[GGA-PBEsol] CrTaO4 (space group Pmn21), no spin: energy relative to the ferromagnetic start = 798.2 meV per Cr atom
[GGA-PBE] CuAl2-type chromium diantimonide, treated as non-magnetic (remark: doubtful): energy relative to the ferromagnetic start = 264.3 meV per Cr atom
[r²SCAN] Hf2NbCr2C5 (space group R3m), no spin (remark: doubtful: it includes the strain energy of another functional's geometry): energy relative to the ferromagnetic start = 525.4 meV per Cr atom
[DFT-LDA] Cr2OSe (space group No. 115), treated as non-magnetic (remark: doubtful): energy relative to the ferromagnetic start = 54.16 meV per Cr atom
[GGA-PBE] spinel cadmium chromium sulfide, alternating spin-up and spin-down (001) planes (remark: doubtful: it includes the strain energy of another functional's geometry): energy relative to the ferromagnetic start = 48.54 meV per Cr atom
[r²SCAN] inverse trirutile Cr2WO6 (space group No. 136), alternating spin-up and spin-down (100) planes (remark: doubtful: it includes the strain energy of another functional's geometry): energy relative to the ferromagnetic start = 20.75 meV per Cr atom
[r²SCAN] CrNbS4 (space group No. 65), alternating spin-up and spin-down (110) planes (remark: doubtful: it includes the strain energy of another functional's geometry): energy relative to the ferromagnetic start = -79.86 meV per Cr atom
[r²SCAN] alpha-CsCrCl3 (space group P63/mmc), no spin (remark: doubtful: it includes the strain energy of another functional's geometry): energy relative to the ferromagnetic start = 2103 meV per Cr atom
[GGA-PBE] AgCrS2 (space group R3m), spins alternating (10-11) planes (remark: doubtful: it includes the strain energy of another functional's geometry): energy relative to the ferromagnetic start = 23.42 meV per Cr atom
[GGA-PBEsol] spinel CdCr2O4 (space group Fd-3m), no spin: energy relative to the ferromagnetic start = 1358 meV per Cr atom